First-principles data

hybrid DFT (HSE06) predicts that Na2MgZnB2N4 (C222) (remark: doubtful: it includes the strain energy of another functional's geometry) has an energy of mixing ΔE_mix (reference states: NaMgBN2 and NaZnBN2, both in space group I-4m2) of 0.005 meV atom⁻¹.